Calculated properties

Within HSE06+D3(BJ), monoclinic ZrMoS4 (Pm, monoclinic) is found to have a bulk elastic modulus of 57 GPa.

Within DFT (PBEsol), tetragonal Cd2SnSe4 (I-42m, tetragonal) is found to have a bulk elastic modulus of 26 GPa.